Calculated properties

Q: What does DFT (PBEsol) give for the (11-20) VMoN2 surface (space group P-6m2) (4.2 Å thick film)?
A: The mean nearest-neighbor separation is 1.989 Å, the film thickness t from the outermost nuclear positions is 2.677 Å and the shortest interatomic distance d_min is 1.924 Å.

Q: What does DFT (PBE) give for the (100) InB2Sb3 surface (space group Imm2) (3.9 Å thick film)?
A: The mean nearest-neighbor separation is 2.333 Å, the film thickness t from the outermost nuclear positions is 2.372 Å and the shortest interatomic distance d_min is 2.234 Å.

Q: What does DFT (PBEsol) give for the (001) scheelite-type lead tungsten oxide surface (space group I41/a) (8.9 Å thick film)?
A: The mean nearest-neighbor separation is 1.920 Å, the film thickness t from the outermost nuclear positions is 7.726 Å and the shortest interatomic distance d_min is 1.766 Å.

Q: What does DFT (PBE) give for the (001) surface of karrooite (MgTi2O5) (space group Cmcm) (5.1 Å film)?
A: The mean nearest-neighbor separation is 1.825 Å, the film thickness t from the outermost nuclear positions is 4.139 Å and the shortest interatomic distance d_min is 1.689 Å.

Q: What does DFT (PBEsol) give for the (010) zirconium titanate surface (space group P21/m) (3.8 Å thick film)?
A: The mean nearest-neighbor separation is 1.858 Å, the film thickness t from the outermost nuclear positions is 2.435 Å and the shortest interatomic distance d_min is 1.801 Å.

Q: What does DFT (PBE) give for the (11-20) Zn2SeTe surface (space group P3m1) (8.4 Å thick film)?
A: The mean nearest-neighbor separation is 2.484 Å, the film thickness t from the outermost nuclear positions is 7.015 Å and the shortest interatomic distance d_min is 2.405 Å.

Task: estimate the DFT (PBE) result for the (111) bcc molybdenum surface (10.0 Å thick film).
Answer: mean nearest-neighbor separation 2.589 Å, film thickness t from the outermost nuclear positions 8.598 Å and shortest interatomic distance d_min 2.467 Å

Q: What does DFT (PBEsol) give for a (10-10) film of NiZnSn2 (about 7 Å thick, with Al for the outermost Sn)?
A: The mean nearest-neighbor separation is 2.444 Å, the distance between the outermost atomic planes is 4.502 Å and the first-neighbor distance from a substitutional site to the film's host atoms is 2.376 Å.